{"compound": "(0001)-oriented rh-In2O3 surface", "system": "t_film = 7.3 Å", "expt.": "bulk In2O3 (Ia-3): band gap 2.7 eV", "method": "r²SCAN", "calculated smallest direct gap [eV]": 2.159}